Calculated properties

triclinic YSc3S8 (P1); HSE06 (remark: doubtful: it includes the strain energy of another functional's geometry); energy of mixing from YS2 and ScS2 in the C2/m structure 10.62 meV/atom
YScS4 (P-1); vdW-DF3-opt2 (remark: doubtful: it includes the strain energy of another functional's geometry); energy of mixing from YS2 and ScS2 in the C2/m structure 13.28 meV/atom